Computed values

Q: What does HSE06 give for tetragonal SrRuIrAs$_{2}$ in #119?
A: The lowest zone-center optical phonon frequency (negative if imaginary) is 88.64 cm-1.

Task: estimate the r²SCAN result for Sr4Al6O12Te in I-43m.
Answer: lowest zone-center optical phonon frequency (negative if imaginary) 65.04 cm-1

Q: What does PET-OMAD-S (machine-learned potential) give for LiTiRhSn in F-43m?
A: The lowest zone-center optical phonon frequency (negative if imaginary) is 180.0 cm-1, the average lattice thermal conductivity at room temperature is 8.903 W/(m·K) and the isotopically pure lattice thermal conductivity κ$_{pure}$ at room temperature, averaged over x, y and z is 9.108 W/(m·K).

Task: estimate the PET-OMat-S (machine-learned potential) result for orthorhombic Pb$_{4}$SSe$_{2}$Te in #65.
Answer: lowest zone-center optical phonon frequency (negative if imaginary) 17.33 cm-1

Q: What does LDA give for trigonal CaAlSnH in #156?
A: The lowest zone-center optical phonon frequency (negative if imaginary) is 135.1 cm-1.

Task: estimate the HSE06 result for Ag2SnSb in Fm-3m.
Answer: lowest zone-center optical phonon frequency (negative if imaginary) 67.25 cm-1

Q: What does PET-OMat-S (machine-learned potential) give for monoclinic MoSnS$_{2}$Te$_{2}$ in #5?
A: The lowest zone-center optical phonon frequency (negative if imaginary) is 22.06 cm-1.

Q: What does GGA-PBEsol give for CMo2 in P-3m1 (+1.5% biaxial strain in the (10-10) plane)?
A: The lowest zone-center optical phonon frequency (negative if imaginary) is 187.3 cm-1.

Q: What does GGA-PBEsol give for orthorhombic GeSi$_{2}$ in #74 (-1% uniaxial strain parallel to [010])?
A: The lowest zone-center optical phonon frequency (negative if imaginary) is 96.51 cm-1, the average lattice thermal conductivity at room temperature is 46.95 W/(m·K) and the isotopically pure lattice thermal conductivity κ$_{pure}$ at room temperature, averaged over x, y and z is 51.90 W/(m·K).

Task: estimate the PET-MAD-S 1.6 (machine-learned potential) result for rhombohedral Ga$_{3}$BP$_{4}$ in #160.
Answer: lowest zone-center optical phonon frequency (negative if imaginary) 73.98 cm-1

Q: What does GGA-PBEsol give for monoclinic Ca$_{2}$PdSn$_{3}$ in #8?
A: The lowest zone-center optical phonon frequency (negative if imaginary) is 60.84 cm-1, the electron-phonon coupling parameter is 0.610 and the mean free path of electrons at room temperature is 4.535 nm.

Task: estimate the PET-OMAD-S (machine-learned potential) result for tetragonal Y$_{2}$CuIn in #123.
Answer: lowest zone-center optical phonon frequency (negative if imaginary) 96.75 cm-1